Calculated properties

Task: estimate the r²SCAN result for neutral v<sub>Ca</sub> in CaAl<sub>2</sub>O<sub>4</sub> (monocalcium aluminate) (space group No. 173) (site 2b at 1/3 2/3 0.57, Ca-rich).
Answer: formation energy without structural relaxation 11.06 eV and change in net magnetisation 2 μ_B